Calculated properties

* a single Cu adatom at an A step (with a square microfacet) of Ir(111): GGA-PBEsol E_step − E_terrace (adatom at the lower step edge) -0.991 eV